Computed values

When Mn16GeSi15O48 (space group P1, no. 1) is calculated with r2SCAN+U, the calculated E_gap is 3.06 eV.

When the (001) surface of DyFeB (space group P4/nmm) is calculated with r2SCAN+rVV10, the surface energy σ is 0.92 J/m^2.

We ran r2SCAN on the (211) surface of Zr4ZnSi (space group P4/mcc, no. 124) and found that its electron work function is 3.97 eV.

We ran the study of adsorption in HSE06+D4 (starting from r2SCAN's structures) on the (001) surface of Ti(CO3)2 (titanium(IV) carbonate) (space group P21/c, no. 14) and found that its energy of adsorption of CO from the D4-corrected HSE06 hybrid functional is -0.21 eV.

When Sn2SbTe4 (space group C2/m, no. 12) is calculated with r2SCAN+rVV10, the elastic shear modulus is 13 GPa and the E is 36 GPa.

We ran r2SCAN, against HSE06's band edges on P replacing Mo (P_Mo) in CaMo2O7 (space group P21, no. 4) and found that its donor level below the CBM is 3.95 eV, its acceptor ionization energy is 1.50 eV and its deepest defect level measured from the nearest band edge is 1.50 eV.

We ran r2SCAN on LiCaBi (space group Pnma, no. 62) and found that its formation energy from the elements is -0.97 eV/atom.

When Na2O2·8H2O (space group C2/c) is calculated with r2SCAN, the compression modulus is 28 GPa.

When the (021) surface of SrRh2O4 (space group Pmmn, no. 59) is calculated with r2SCAN (remark: may be polar), the surface energy σ is 1.54 J/m^2.

We ran r2SCAN on Mg3PdCu (space group Cmcm, no. 63) and found that its volumetric mass density is 4.79 g/cm3, its energy relative to competing phases is 38 meV/atom, its cohesive energy of the solid is 2.95 eV/atom and its DOS at EF is 0.30 per eV per atom.

We ran r2SCAN+rVV10 on the (110) surface of Hf4O (space group Cmce) and found that its surface energy σ is 2.36 J/m^2.

When kesterite Li2CuPS4 is calculated with r2SCAN, the elastic shear modulus is 22 GPa and the E is 56 GPa.

We ran HSE06 without dispersion (on r2SCAN+rVV10's structures) on CrPSe4 (space group C2/m) (scheme: MBD-FI, parts: layers) and found that its HSE06 interlayer binding energy without van der Waals correction is -2.0 meV/Å².

We ran HSE06 on Li4HfS4 (space group I-42m) and found that its calculated E_gap is 4.16 eV.

When LaZn3Si (space group I4mm, no. 107) is calculated with PBEsol, the volume is 18.2 Å³/atom.

We ran HSE06 on PmCl3 (promethium trichloride) (space group P63/mmc, no. 194) (remark: 4f levels left out) and found that its calculated smallest valence-to-conduction band separation at the same k-point is 4.41 eV and its calculated electronic band gap Eg with SOC included is 4.40 eV.